First-principles data

Al4Ga3Ba2Ge [P-4m2, No. 115] by HSE06 hybrid DFT => density of states within about 0.2 eV of the Fermi level 0.172 states/eV per atom
Ru4IrCoSi2 [P-4m2] by r2SCAN meta-GGA => density of states within about 0.2 eV of the Fermi level 0.827 states/eV per atom, spin polarisation near the Fermi level 8.68 %, largest spin moment on one atom 1.889 μB